Calculated properties

| Formula | Symmetry | System | Theory | Result |
|---|---|---|---|---|
| chalcopyrite MgSnAs2 | I-42d | interstitial H | hybrid DFT (HSE06) | (1+/1-) CTL above the VBM 1.18 eV; (1+/1-) CTL below the CBM 0.12 eV |
| MnP-type FeP | Pnma, orthorhombic | (0 1 1) face, terminated by P over Fe | DFT (r2SCAN) | surface energy 1.70 J m⁻² |
| GaN | - | interstitial hydrogen atom paired with phosphorus at the nitrogen position (Hᵢ–P(N)) | DFT (r2SCAN) | pair binding energy (P(N)× + Hᵢ• -> (P(N)–Hᵢ)•, positive if bound) 0.04 eV; pair binding energy (P(N)× + Hᵢ′ -> (P(N)–Hᵢ)′, positive if bound) 0.34 eV |
| HfTiO4 | P-1 | Ti vacancy, in the growth that favours it most | r2SCAN with HSE06 band edges | formation energy (E_F = E_g/2) 4.57 eV |